[PBEsol] chalcopyrite copper indium ditelluride, Pb_Cu, 1 in 8 (remark: doubtful): substitution energy E_sub = 0.92 eV